Simulation summary

We ran HSE on the C-vacancy pair (CAs–VAs) in ZB GaAs (charge +1, spin 1/2, about Cs symmetry, nucleus: As with 4 Ga at 2.44 to 2.47 Å, 2.44 Å from the atom with the most spin) (remark: this charge is never the stable one; the isotropic part lacks core polarization; in a test radical the isotropic part was over 25% off the all-electron value) and found that its isotropic part of the ⁷⁵As hyperfine interaction is 25.7 MHz and its ⁷⁵As anisotropic HFCC (A∥ − A<sub>iso</sub>)/2 is 14.2 MHz.